[DFT (PBEsol)] CuAuSn (space group I4/mmm): N(E) within ~0.4 eV of E_F = 0.296 states/eV per atom
[DFT (PBEsol)] Ta2NbC3 (space group P-3m1): N(E) within ~0.4 eV of E_F = 0.317 states/eV per atom